Calculated properties

* clean Mo(110) vs. a-Si3N4, σ(NH2) = 4.3 nm⁻², σ(NH) = 4.3 nm⁻², initial uptake of MoO2Cl2 after the inhibitor HCOOH (100 Pa; a layer with a one-molecule gap in each cell wherever it stays), p_precursor = 10 Pa: transition-state theory on r2SCAN+rVV10 (no better than guessing on published processes) (remark: this method missed its lab check on sticking probabilities; first steps on ideal surfaces, not a film's selectivity; one patch of a glass that a learned potential made; the slab has a lower form; this approach missed its lab check on selectivity) orders of magnitude by which uptake on Mo(110) is faster than on Si3N4 at 250 °C 4.7